Computed values

r2SCAN-D4//ωB97X-D3(BJ) predicts that the gas-phase dissociative electron attachment e⁻ + Zr(CF3)(OMe)3 → Zr(CF3)(OMe)2⁻ (rearranged) + OCH3 (remark: not checked against measurements) has a thermochemical threshold energy at 0 K of 1.71 eV.
r2SCAN-D4//ωB97X-D3(BJ) gives the gas-phase dissociative electron attachment e⁻ + GeMeF → GeMe + F⁻ (remark: not checked against measurements) a thermochemical threshold energy at 0 K of 2.15 eV.
r2SCAN-D4//ωB97X-D3(BJ) gives the gas-phase dissociative electron attachment e⁻ + ZrPhCl3 → ZrCl3⁻ + Ph (remark: not checked against measurements; a ground state's spin is unsure) a thermochemical threshold energy at 0 K of 1.97 eV.
r2SCAN-D4//ωB97X-D3(BJ) gives the gas-phase dissociative ionization e⁻ + BCl3(py) → BCl2(py)⁺ + Cl + 2 e⁻ (py: pyridine) (remark: not checked against measurements) a thermochemical threshold energy at 0 K of 9.73 eV.
CCSD(T)//ωB97X-D3(BJ) gives the gas-phase dissociative electron attachment e⁻ + NMe2 → NMe + CH3⁻ (parent molecule: dimethylaminyl radical) (remark: not checked against measurements) a thermochemical threshold energy at 0 K of 2.98 eV.
PBE0-D3(BJ)//ωB97X-D3(BJ) gives H atom elimination from SnH₂Br₂ upon gas-phase electron capture to leave the SnHBr₂⁻ anion (remark: not checked against measurements) a thermochemical threshold energy at 0 K of -0.37 eV.
r2SCAN-D4//ωB97X-D3(BJ) gives the gas-phase dissociative electron attachment e⁻ + SnH2Me2 → SnHMe2⁻ + H (remark: not checked against measurements) a thermochemical threshold energy at 0 K of 1.55 eV.
PBE0-D3(BJ)//ωB97X-D3(BJ) predicts that the gas-phase ion-pair formation e⁻ + c-C4H3F5 → C4H3F4⁺ (SMILES F[C]1CC(F)C1(F)F) + F⁻ + e⁻ (parent molecule: 1,1,2,2,3-pentafluorocyclobutane) (remark: not checked against measurements) has a thermochemical threshold energy at 0 K of 10.26 eV.
PBE0-D3(BJ)//ωB97X-D3(BJ) gives e + TiOF → F + TiO+ + 2e (dissociative ionization, gas phase) (remark: not checked against measurements) a thermochemical threshold energy at 0 K of 12.64 eV.
B2GP-PLYP-D3(BJ)//ωB97X-D3(BJ) predicts that the gas-phase ion-pair formation e⁻ + SnEt → Sn⁻ + C2H5⁺ + e⁻ (remark: not checked against measurements) has a thermochemical threshold energy at 0 K of 9.00 eV.
r2SCAN-D4//ωB97X-D3(BJ) predicts that the gas-phase dissociative electron attachment e⁻ + Si(tBu)Cl2 → Si(tBu)Cl⁻ + Cl (remark: not checked against measurements) has a thermochemical threshold energy at 0 K of 2.56 eV.
r2SCAN-D4//ωB97X-D3(BJ) gives the gas-phase dissociative electron attachment e⁻ + IrCp(PH3) → Ir(PH3) + Cp⁻ (remark: not checked against measurements) a thermochemical threshold energy at 0 K of 1.59 eV.
ωB97M-V//ωB97X-D3(BJ) gives the gas-phase dissociative electron attachment e⁻ + InMe(tBu) → InMe⁻ + tBu (remark: not checked against measurements) a thermochemical threshold energy at 0 K of 0.54 eV.
CCSD(T)//ωB97X-D3(BJ) predicts that OH⁻ formation from GaF(OH)₂ by gas-phase DEA with loss of neutral GaF(OH) (remark: not checked against measurements) has a thermochemical threshold energy at 0 K of 2.63 eV.
B2GP-PLYP-D3(BJ)//ωB97X-D3(BJ) predicts that the gas-phase dissociative ionization e⁻ + SiCl2(PMe3) → SiCl2⁺ + PMe3 + 2 e⁻ (remark: not checked against measurements) has a thermochemical threshold energy at 0 K of 10.68 eV.
PBE0-D3(BJ)//ωB97X-D3(BJ) gives the gas-phase ion-pair formation e⁻ + MoCp2Me → MoCp2⁺ + CH3⁻ + e⁻ (remark: not checked against measurements) a thermochemical threshold energy at 0 K of 7.61 eV.
B2GP-PLYP-D3(BJ)//ωB97X-D3(BJ) predicts that the polar dissociation of an isolated CFBrI molecule to CFI⁺ and Br⁻ by electron impact (remark: not checked against measurements) has a thermochemical threshold energy at 0 K of 8.06 eV.
ωB97M-V//ωB97X-D3(BJ) gives the gas-phase dissociative ionization e⁻ + (SiMe2OMe)2O → CH3OSi(CH3)OSi(CH3)2OCH3⁺ (rearranged) + CH3 + 2 e⁻ (parent molecule: 1,3-dimethoxytetramethyldisiloxane) (remark: not checked against measurements) a thermochemical threshold energy at 0 K of 8.77 eV.
CCSD(T)//ωB97X-D3(BJ) gives the gas-phase ion-pair formation e⁻ + Ge(vinyl)2 → Ge(vinyl)⁺ + C2H3⁻ + e⁻ (remark: not checked against measurements) a thermochemical threshold energy at 0 K of 9.44 eV.
CCSD(T)//ωB97X-D3(BJ) gives the gas-phase dissociative electron attachment e⁻ + AlH2(iPr) → AlH(iPr) + H⁻ (remark: not checked against measurements) a thermochemical threshold energy at 0 K of 2.86 eV.
B2GP-PLYP-D3(BJ)//ωB97X-D3(BJ) predicts that the gas-phase dissociative electron attachment e⁻ + Hacnac → CH3NHC(CH)CH3 + CH3CO⁻ (parent molecule: 4-methylamino-3-penten-2-one) (remark: not checked against measurements) has a thermochemical threshold energy at 0 K of 4.29 eV.
PBE0-D3(BJ)//ωB97X-D3(BJ) predicts that the gas-phase EI fragmentation pathway TaBr₅ + e⁻ → TaBr₄ + Br⁺ + 2e⁻ (remark: not checked against measurements) has a thermochemical threshold energy at 0 K of 14.63 eV.
r2SCAN-D4//ωB97X-D3(BJ) predicts that the gas-phase ion-pair formation e⁻ + InMe3(NCMe) → InMe3⁻ + MeCN⁺ + e⁻ (NCMe: acetonitrile) (remark: not checked against measurements) has a thermochemical threshold energy at 0 K of 11.80 eV.
B2GP-PLYP-D3(BJ)//ωB97X-D3(BJ) gives electron-induced heterolysis of gas-phase Ir(N₂) into the Ir anion and the N₂ cation (remark: not checked against measurements) a thermochemical threshold energy at 0 K of 15.16 eV.